We ran LAK on r2SCAN geometries on a Ga atom (bonded to 4 O; to 5 O without the defect; 2.09 Å from the defect) at an O vacancy holding one H (charge +1; as H on metal; the missing O was bonded to 1 In, 1 Ga and 2 Zn; nearest metals Zn at 2.1 Å, Ga at 2.1 Å, In at 2.1 Å, Zn at 2.3 Å and Zn at 3.3 Å) in amorphous InGaZnO4 (a-InGaZnO4) (remark: such values missed their lab check; a learned potential made the glass) and found that its ⁷¹Ga quadrupolar coupling constant C_Q is -22.8 MHz.